r²SCAN run on LaAgAl2Si (lanthanum silver aluminum silicide) [I4mm] finished: nearest neighbours (Ag–Si) = 2.51 Å, nearest neighbours (Ag–Al) = 2.58 Å, nearest neighbours (La–Si) = 3.22 Å
r²SCAN run on Ni3Ge2S2 [R-3m] finished: electrons per atom (filled shells, Ni 3d) = 8.8, band centre from the Fermi level (filled shells, Ni 3d) = -2.22 eV, electrons per atom (filled shells, Ge 4s) = 1.7, band centre from the Fermi level (filled shells, Ge 4s) = -8.34 eV, electrons per atom (filled shells, Ge 4p) = 2.5, band centre from the Fermi level (filled shells, Ge 4p) = -3.95 eV